Relaxed structures from a DFT study of these cases:
- solid Fe(C6H6NO2)3 (C6H6NO2 has SMILES CC(=O)C(C#N)=C(C)[O-]); molecular crystal
- gaseous Fe(C6H6NO2)3 (C6H6NO2 has SMILES CC(=O)C(C#N)=C(C)[O-])

They can include metastable forms, forms that only their symmetry keeps from distorting, and reference structures, such as a clean host or a free molecule. Many lattices were held, and may come from another functional.

The crystal (Fe(C6H6NO2)3, net moment 40 μB), relaxed in rev-vdW-DF2 with the lattice free:
{"group": "P2_1/c", "cell": {"a": 15.376, "b": 12.829, "c": 20.988, "beta": 113.02}, "sites": [["C", "4e", 0.005, 0.5988, 0.8023], ["C", "4e", 0.0268, 0.0551, 0.4081], ["C", "4e", 0.044, 0.6639, 0.5544], ["C", "4e", 0.0553, 0.153, 0.9504], ["C", "4e", 0.067, 0.6221, 0.8713], ["C", "4e", 0.0734, 0.0123, 0.1008], ["C", "4e", 0.0749, 0.5486, 0.9247], ["C", "4e", 0.1091, 0.5805, 0.5834], ["C", "4e", 0.1185, 0.7152, 0.3258], ["C", "4e", 0.123, 0.7147, 0.8841], ["C", "4e", 0.1312, 0.1436, 0.2825], ["C", "4e", 0.1568, 0.1712, 0.6144], ["C", "4e", 0.2076, 0.5866, 0.5974], ["C", "4e", 0.2089, 0.1184, 0.3505], ["C", "4e", 0.2354, 0.5458, 0.8015], ["C", "4e", 0.2384, 0.5129, 0.4434], ["C", "4e", 0.2455, 0.1828, 0.6013], ["C", "4e", 0.2504, 0.5457, 0.2385], ["C", "4e", 0.2603, 0.0229, 0.3588], ["C", "4e", 0.2674, 0.5801, 0.1761], ["C", "4e", 0.2709, 0.0042, 0.1294], ["C", "4e", 0.3059, 0.0769, 0.9602], ["C", "4e", 0.3308, 0.2399, 0.721], ["C", "4e", 0.332, 0.2147, 0.6556], ["C", "4e", 0.3336, 0.5084, 0.9223], ["C", "4e", 0.3579, 0.5641, 0.1734], ["C", "4e", 0.379, 0.6131, 0.9286], ["C", "4e", 0.3824, 0.5973, 0.1177], ["C", "4e", 0.3841, 0.0728, 0.9397], ["C", "4e", 0.4028, 0.5236, 0.4147], ["C", "4e", 0.4207, 0.2137, 0.6483], ["C", "4e", 0.4288, 0.514, 0.2301], ["C", "4e", 0.4452, 0.1593, 0.9452], ["C", "4e", 0.4716, 0.6471, 0.5744], ["C", "4e", 0.4799, 0.5768, 0.1208], ["C", "4e", 0.4886, 0.7406, 0.793], ["Fe", "4e", 0.1917, 0.695, 0.0393], ["Fe", "4e", 0.3301, 0.1941, 0.4943], ["H", "4e", 0.0046, 0.5725, 0.1475], ["H", "4e", 0.0293, 0.5585, 0.0716], ["H", "4e", 0.0558, 0.1456, 0.8981], ["H", "4e", 0.074, 0.6475, 0.3257], ["H", "4e", 0.0791, 0.1151, 0.4357], ["H", "4e", 0.0806, 0.0788, 0.2638], ["H", "4e", 0.087, 0.0811, 0.9784], ["H", "4e", 0.0892, 0.7459, 0.7752], ["H", "4e", 0.0958, 0.2156, 0.2872], ["H", "4e", 0.0983, 0.2201, 0.9768], ["H", "4e", 0.1111, 0.1133, 0.578], ["H", "4e", 0.1182, 0.2462, 0.6044], ["H", "4e", 0.1614, 0.1552, 0.2432], ["H", "4e", 0.1708, 0.1492, 0.6682], ["H", "4e", 0.1744, 0.5439, 0.2269], ["H", "4e", 0.188, 0.5037, 0.3891], ["H", "4e", 0.19, 0.6867, 0.3355], ["H", "4e", 0.1979, 0.512, 0.4762], ["H", "4e", 0.2543, 0.0385, 0.1714], ["H", "4e", 0.2602, 0.0654, 0.0899], ["H", "4e", 0.2735, 0.5887, 0.448], ["H", "4e", 0.2823, 0.0308, 0.7578], ["H", "4e", 0.285, 0.6018, 0.2808], ["H", "4e", 0.3426, 0.6678, 0.9505], ["H", "4e", 0.3453, 0.5203, 0.6496], ["H", "4e", 0.3744, 0.6447, 0.8788], ["H", "4e", 0.416, 0.7029, 0.5457], ["H", "4e", 0.4382, 0.6757, 0.7843], ["H", "4e", 0.4441, 0.567, 0.5664], ["H", "4e", 0.4531, 0.6094, 0.9649], ["H", "4e", 0.4588, 0.6914, 0.3096], ["H", "4e", 0.4658, 0.0945, 0.3276], ["H", "4e", 0.4855, 0.0069, 0.6106], ["H", "4e", 0.4933, 0.6225, 0.0815], ["H", "4e", 0.4947, 0.663, 0.6303], ["H", "4e", 0.4975, 0.7431, 0.2447], ["N", "4e", 0.042, 0.0897, 0.1125], ["N", "4e", 0.0473, 0.0793, 0.7542], ["N", "4e", 0.2155, 0.6036, 0.7547], ["N", "4e", 0.3294, 0.239, 0.2749], ["N", "4e", 0.4167, 0.6052, 0.3956], ["N", "4e", 0.4883, 0.0266, 0.7768], ["O", "4e", 0.0664, 0.7484, 0.5329], ["O", "4e", 0.1238, 0.5662, 0.9886], ["O", "4e", 0.18, 0.7411, 0.9448], ["O", "4e", 0.1996, 0.6253, 0.1279], ["O", "4e", 0.2255, 0.184, 0.3994], ["O", "4e", 0.2389, 0.1632, 0.54], ["O", "4e", 0.2448, 0.6669, 0.5823], ["O", "4e", 0.2893, 0.1549, 0.9914], ["O", "4e", 0.3239, 0.6439, 0.0644], ["O", "4e", 0.3621, 0.0493, 0.4763], ["O", "4e", 0.4269, 0.1883, 0.5915], ["O", "4e", 0.4304, 0.2492, 0.9646]]}

A free molecule (18 C, 1 Fe, 18 H, 3 N and 6 O atoms, net moment 5 μB), relaxed in rev-vdW-DF2:
46
pbc="F F F"
H 1.564 2.535 4.33
H 2.285 3.337 2.934
H 2.842 1.689 3.384
H -3.464 1.949 0.957
H -2.614 3.53 0.967
H -3.073 2.791 2.503
H 3.844 -2.547 -1.132
H 4.612 -1.326 -2.211
H 3.351 -2.381 -2.851
H 0.557 3.192 -2.535
H 2.17 2.885 -3.281
H 0.739 2.088 -3.939
H -3.665 -1.59 -2.024
H -2.807 -3.044 -2.538
H -2.25 -1.43 -3.117
H -0.677 -3.46 3.136
H -1.601 -4.561 2.049
H -2.437 -3.234 2.858
N -0.706 4.644 3.497
N 3.516 0.383 -4.692
N -4.128 -4.117 0.133
C -0.534 3.629 2.942
C 2.969 0.318 -3.661
C -3.18 -3.434 0.119
O 1.231 0.655 1.842
O -1.313 0.76 0.856
O 2.057 -1.02 -0.413
O 0.728 1.296 -0.977
O -0.768 -1.054 -1.188
O -0.136 -1.875 1.335
C -0.322 2.402 2.262
C 2.297 0.236 -2.414
C -2.034 -2.595 0.104
C 0.936 1.752 2.424
C -1.404 1.849 1.51
C 2.619 -0.847 -1.545
C 1.39 1.282 -2.064
C -1.761 -1.844 -1.079
C -1.176 -2.607 1.243
C 1.974 2.355 3.325
C -2.725 2.563 1.484
C 3.674 -1.837 -1.949
C 1.203 2.44 -3.003
C -2.666 -1.986 -2.27
C -1.48 -3.523 2.394
Fe 0.364 -0.249 0.296

A free molecule (18 C, 1 Fe, 18 H, 3 N and 6 O atoms, net moment 5 μB), relaxed in rev-vdW-DF2:
46
pbc="F F F"
H -2.988 3.615 2.383
H -3.729 2.03 2.617
H -3.714 2.758 0.974
H 2.378 0.89 3.233
H 1.033 0.516 4.362
H 1.478 2.201 4.083
H -2.485 -0.957 -3.906
H -3.478 -2.292 -3.213
H -1.853 -2.636 -3.807
H -2.543 -3.904 1.408
H -0.845 -4.289 1.119
H -1.267 -3.095 2.391
H 4.275 -1.376 -0.438
H 4.019 -1.704 -2.153
H 3.051 -2.596 -0.921
H 1.381 3.758 -2.513
H 2.753 2.96 -3.366
H 2.992 3.593 -1.736
N -1.515 2.586 5.038
N -2.728 -4.943 -1.576
N 5.236 1.212 -2.34
C -1.23 2.231 3.961
C -2.338 -3.878 -1.294
C 4.128 1.001 -2.034
O -1.629 1.583 0.413
O 0.831 0.828 1.321
O -1.461 -0.386 -1.745
O -0.968 -1.245 0.797
O 1.275 -0.896 -0.832
O 0.605 1.669 -1.475
C -0.884 1.789 2.657
C -1.854 -2.588 -0.952
C 2.784 0.746 -1.653
C -1.837 1.964 1.612
C 0.427 1.261 2.448
C -1.889 -1.569 -1.948
C -1.428 -2.36 0.392
C 2.446 -0.568 -1.207
C 1.83 1.793 -1.807
C -3.147 2.637 1.904
C 1.397 1.218 3.594
C -2.465 -1.871 -3.302
C -1.532 -3.472 1.397
C 3.505 -1.634 -1.183
C 2.255 3.108 -2.396
Fe -0.273 0.314 -0.308
